Computed values

Calculations on FeRuPt2 in P4/mmm with RPA@PBEsol (remark: doubtful: it includes the strain energy of another functional's geometry) yield an E_mix (ref. FePt and RuPt, both P4/mmm) of 33.31 meV/atom.